Computed values

With rev-vdW-DF2, we obtain for Rh(acac)(cod) adsorbed on Rh(111) precovered with 15.9 Zn per nm² (1.57 nm² cell, acac: acetylacetonate, cod: 1,5-cyclooctadiene) a q_Bader(ads) of -0.09 e, an adsorption-induced work function change of -0.51 eV and a highest-frequency harmonic mode of the adsorbate of 3093 cm⁻¹.
With rev-vdW-DF2, we obtain for 1,3-cyclohexadiene adsorbed on Mo(110) precovered with 2.7 CH₂CHCH₂ per nm² (1.12 nm² cell, chd: 1,3-cyclohexadiene) a q_Bader(ads) of -0.99 e, an adsorption-induced work function change of -0.16 eV and a highest-frequency harmonic mode of the adsorbate of 3047 cm⁻¹.
Calculations on CHCHCO on Ir(100) with rev-vdW-DF2 yield a q_Bader(ads) of -0.47 e, an adsorption-induced work function shift Δφ for a surface area of 1.19 nm² per adsorbate of -0.09 eV and a highest-frequency harmonic mode of the adsorbate of 3035 cm⁻¹.